Simulation summary

| compound | system | theory | remark | result |
|---|---|---|---|---|
| Si0.5Ge0.5(100), with OH on each dimer's Si and H on its Ge, on alternate sides of the row | C atom (in C2H5; bonded to 2 H and C, and to Si of the surface) of reacted AlEt3 (split into C4H11AlO (with OH from the slab, with no bond to the surface) and C2H5 (on Si)), coverage 0.82 per nm² | r²SCAN ΔSCF on r²SCAN+rVV10 geometries | not checked against measurements; one random arrangement of the alloy; other products may be lower | binding-energy shift ΔEB of the C 1s level relative to C with 2 H, C and Al as neighbors in gaseous Et3Al -0.59 eV; initial-state contribution to the C 1s core-level shift relative to C bonded to 2 H, C and Al in gaseous AlEt3 1.33 eV; final-state relaxation contribution to the C 1s XPS shift relative to C bonded to 2 H, C and Al in the gas-phase AlEt3 molecule -1.92 eV |
| bare Cu(111) | C atom (bonded to 3 H and N; one of 2 alike) of intact adsorbed Me2NNH2, coverage 1.14 per nm² | RPBE ΔSCF on r²SCAN+rVV10 geometries | not checked against measurements; the hole is probably overscreened in this small cell | core-level C 1s binding-energy shift (relative to C bonded to 3 H and N in gaseous Me2NNH2, a mean over 2 such atoms, after adding the adsorbate-free surface's work function) -0.37 eV |
| clean C54-TiSi2(001) | C atom (bonded to 2 H, O and C; one of 4 alike) of intact adsorbed Si(OEt)4, coverage 0.64 per nm² | PBEsol ΔSCF on r²SCAN+rVV10 geometries | not checked against measurements; the thin slab distorts; the surface is metastable, as it has a lower form | core-level C 1s binding-energy shift (relative to C bonded to 2 H, O and C in gaseous Si(OEt)4, after adding the adsorbate-free surface's work function) -1.60 eV |
| amorphous HfO2 with 6.7 F per nm² | C atom (bonded to 3 H and O) of intact adsorbed MeOH, coverage 0.84 per nm² | r²SCAN ΔSCF on r²SCAN+rVV10 geometries | not checked against measurements; one small patch, and a learned potential made the glass; the surface is metastable, as it has a lower form; a bond of the surface opens | C 1s core-level shift (CLS) with respect to carbon bonded to 3 H and one O in the free methanol molecule 0.17 eV; initial-state part of the C 1s shift (relative to C bonded to 3 H and O in gaseous MeOH) 1.34 eV; final-state (screening) part of the C 1s shift (relative to C bonded to 3 H and O in gaseous MeOH) -1.17 eV |
| hydroxylated monoclinic ZrO2(-111), with 4.5 bridging OH per nm² | C atom (bonded to 2 H, O and C) of intact adsorbed BuOH, coverage 0.75 per nm² | PBEsol ΔSCF on r²SCAN+rVV10 geometries | not checked against measurements; a bond of the surface opens | core-level C 1s binding-energy shift (relative to C bonded to 2 H, O and C in gaseous BuOH) -1.05 eV |
| amorphous SiO2 with 4.1 Si-CH3 per nm² | C atom (in C5H10O2; bonded to 3 H and C; one of 3 alike) of reacted tBuCOOH (turned into C6H13O2 (with CH3 from the slab, on Si)), coverage 0.69 per nm² | r²SCAN ΔSCF on r²SCAN+rVV10 geometries | not checked against measurements; one small patch, and a learned potential made the glass; other products may be lower | core-level C 1s binding-energy shift (relative to C bonded to 3 H and C in gaseous tBuCOOH, a mean over 3 such atoms) -1.14 eV; initial-state part of the C 1s shift (relative to C bonded to 3 H and C in gaseous tBuCOOH, a mean over 3 such atoms) -0.42 eV; final-state (screening) part of the C 1s shift (relative to C bonded to 3 H and C in gaseous tBuCOOH, a mean over 3 such atoms) -0.72 eV |
| clean Co(0001) surface | C atom (bonded to H, C and S, and to Co of the surface; one of 2 alike) of intact adsorbed thiophene, coverage 1.19 per nm² | r²SCAN ΔSCF on r²SCAN+rVV10 geometries | not checked against measurements; at best metastable, as a reacted form is lower | core-level C 1s binding-energy shift (relative to C bonded to H, C and S in gaseous thiophene, after adding the adsorbate-free surface's work function) -1.24 eV; initial-state part of the C 1s shift (relative to C bonded to H, C and S in gaseous thiophene, after adding the adsorbate-free surface's work function) 1.80 eV; final-state (screening) part of the C 1s shift (relative to C bonded to H, C and S in gaseous thiophene, after adding the adsorbate-free surface's work function) -3.04 eV |
| hydroxyl-covered hexagonal La2O3(0001) bearing 10.0 OH groups per square nanometer | C atom (bonded to 3 H and C; one of 2 alike) of intact adsorbed iPrOH, coverage 0.83 per nm² | r²SCAN ΔSCF on r²SCAN+rVV10 geometries | not checked against measurements; one of several forms of this termination; the surface is metastable, as it has a lower form; a little less sure, as it converged slowly | C 1s chemical shift with respect to C bonded to 3 H and C in isopropyl alcohol vapor, averaged over 2 atoms -1.49 eV; final-state (screening) part of the C 1s shift (relative to C bonded to 3 H and C in gaseous iPrOH, a mean over 2 such atoms) -1.27 eV |
| hydroxylated α-Al2O3(1-102), with 4.1 terminal OH and 4.1 bridging OH per nm² | C atom (in C2H5S; bonded to 2 H, C and S) of reacted EtSH (split into C2H5S (on Al) and H (on O)), coverage 0.82 per nm² | HSE06 ΔSCF on r²SCAN+rVV10 geometries | not checked against measurements; other products may be lower | C 1s CLS relative to C bonded to 2 H, C and S in gas-phase ethanethiol -1.53 eV |
| pristine p(2×2)-reconstructed Ge(100) with buckled dimers | C atom (in C4H12NSi; bonded to 2 H, N and C; one of 2 alike) of the adsorbed product of the step SiH2(NEt2)2 → SiH2(NEt2)* + NEt2*, coverage 0.78 per nm² | PBEsol ΔSCF on r²SCAN+rVV10 geometries | not checked against measurements; the product may have lower forms | core-level C 1s binding-energy shift relative to C bonded to 2 H, N and C in gaseous SiH2(NEt2)2 -0.90 eV |
| hydroxyl-covered anatase TiO2(001) with a terminal OH density of 4.7 × 10¹⁴ cm⁻² | C atom (bonded to 2 H and 2 C) of intact adsorbed Si(nPr)(OMe)3, coverage 0.78 per nm² | HSE06 ΔSCF on r²SCAN+rVV10 geometries | not checked against measurements; the real surface's full reconstruction is left out | core-level C 1s binding-energy shift (relative to C bonded to 2 H and 2 C in gaseous Si(nPr)(OMe)3) -0.52 eV |
| bare TiN(100) surface | C atom (bonded to 2 H, N and C; C-N 1.48 Å, C-C 1.52 Å; one of 3 alike) of intact adsorbed Hf(NEtMe)4, coverage 0.56 per nm² | r²SCAN ΔSCF on r²SCAN+rVV10 geometries | not checked against measurements; the hole is probably overscreened in this small cell | core-level C 1s binding-energy shift (relative to C bonded to 2 H, N and C in gaseous Hf(NEtMe)4, after adding the adsorbate-free surface's work function) -1.35 eV; final-state (screening) part of the C 1s shift (relative to C bonded to 2 H, N and C in gaseous Hf(NEtMe)4, after adding the adsorbate-free surface's work function) -1.99 eV |
| Ru(0001), with a full layer of H in fcc hollows | C atom (bonded to 2 H and C, and to 2 Ru of the surface) of intact adsorbed C2H2, coverage 0.99 per nm² | RPBE ΔSCF on r²SCAN+rVV10 geometries | not checked against measurements; at best metastable, as a reacted form is lower; a bond of the surface opens | C 1s core-level shift relative to C bonded to H and C in gas-phase C2H2 (adsorbate-free surface's work function added) -2.49 eV |
| SiO2 on 4H-SiC(11-20) | C atom (bonded to 3 Si at 1.78 to 1.79 Å; 2.1 Å from the defect's centre; 3.5 Å into the 4H-SiC from the interface) at a Si vacancy (charge -3; spin moment 1 μB; 5.3 Å into the 4H-SiC from the interface) in a stack | HSE06 ΔSCF | atoms' shifts narrowly missed their lab check; one small model of the interface; the mean of any spin-split line | XPS binding-energy shift of C 1s from the same atom's defect-free value -3.17 eV |
| NH2/NH-terminated β-Si3N4(0001) with 6.0 NH2 nm⁻² and 6.0 NH nm⁻² | C atom (in a molecule with no bond to the surface; bonded to H, 2 C and Hf; one of 8 alike) of intact adsorbed Hf(MeCp)2Me(OMe), coverage 0.67 per nm² | r²SCAN ΔSCF on r²SCAN+rVV10 geometries | not checked against measurements | core-level C 1s binding-energy shift (relative to C bonded to H, 2 C and Hf in gaseous Hf(MeCp)2Me(OMe), a mean over 8 such atoms) -0.97 eV; initial-state part of the C 1s shift (relative to C bonded to H, 2 C and Hf in gaseous Hf(MeCp)2Me(OMe), a mean over 8 such atoms) -0.26 eV; final-state (screening) part of the C 1s shift (relative to C bonded to H, 2 C and Hf in gaseous Hf(MeCp)2Me(OMe), a mean over 8 such atoms) -0.71 eV |
| bare InP(110) surface | C atom (in C6H18N3Sn; bonded to 3 H and N; C-N 1.48 Å; one of 2 alike) of reacted Sn(NMe2)4 (split into C6H18N3Sn (on In) and C2H6N (on P)), coverage 0.68 per nm² | HSE06 ΔSCF on r²SCAN+rVV10 geometries | not checked against measurements; other products may be lower | carbon 1s binding energy minus that of carbon bonded to 3 hydrogen atoms and one nitrogen atom in gaseous Sn(NMe2)4 -0.70 eV |